Calculated properties

Q: What does vdW-DF-C09 give for HfZrCl8 (space group P2) (remark: doubtful: it includes the strain energy of another functional's geometry)?
A: The formation enthalpy is -2.10 eV per atom.

Q: What does PBE give for Sc3In2AlN6 (space group C2/m)?
A: The formation enthalpy is -0.96 eV per atom.

Task: estimate the PET-OMat-S (machine-learned potential) result for monoclinic ordered Co2As0.25P0.75 (space group #6).
Answer: formation enthalpy -0.43 eV per atom

Q: What does PET-OMAD-S (machine-learned potential) give for monoclinic ZnTl2I2Cl2 (space group #4)?
A: The formation enthalpy is -0.90 eV per atom.

Task: estimate the PET-OMAD-S (machine-learned potential) result for orthorhombic Al2Zr3Hf3N2 (space group #38).
Answer: formation enthalpy -1.06 eV per atom

Task: estimate the PBE result for cubic dititanium carbide (Ti2C) (space group #227).
Answer: formation enthalpy -0.70 eV per atom

Task: estimate the r²SCAN result for orthorhombic ordered Ge0.25Si0.75 (space group #26).
Answer: formation enthalpy 0.02 eV per atom

Q: What does PBE give for rhombohedral Hf3La4O12 (space group #148) (remark: doubtful: it includes the strain energy of another functional's geometry)?
A: The formation enthalpy is -3.56 eV per atom.

Q: What does LDA give for Mg4SnGeSi2N8 (space group P1) (remark: doubtful: it includes the strain energy of another functional's geometry)?
A: The formation enthalpy is -1.11 eV per atom.

Q: What does PET-MAD-S 1.6 (machine-learned potential) give for orthorhombic ordered Sn0.25Si0.25Ge0.5 (space group #24)?
A: The formation enthalpy is 0.06 eV per atom.

Task: estimate the PBE result for KYF4 (space group R-3m).
Answer: formation enthalpy -3.71 eV per atom

Q: What does PBE give for orthorhombic Sn8AuPd (space group #21)?
A: The formation enthalpy is -0.15 eV per atom.

Q: What does PBEsol give for Bi2ScFeO6 (space group R3)?
A: The formation enthalpy is -1.85 eV per atom.

Q: What does PET-OMAD-S (machine-learned potential) give for monoclinic ordered NbAs0.5P0.5 (space group #7)?
A: The formation enthalpy is -0.90 eV per atom.

Task: estimate the PBEsol result for trigonal silicon carbide (SiC) (space group #156) (remark: doubtful: it includes the strain energy of another functional's geometry).
Answer: formation enthalpy -0.04 eV per atom
Experiment gives SiC (phase not stated) a formation enthalpy of -65.3 kJ/mol (298 K, marked uncertain).

Task: estimate the PBE result for WC-type niobium nitride (remark: doubtful: it includes the strain energy of another functional's geometry).
Answer: formation enthalpy -1.17 eV per atom
In experiments on NbN (phase not stated), the formation enthalpy is -59 kcal/mol, or -1.28 eV/atom (298 K).